Computed values

Formula; Symmetry; Theory; net magnetic moment μ [μ_B/atom]
Rb2Ni2MnSe4; Fmmm; r²SCAN+rVV10; 0.00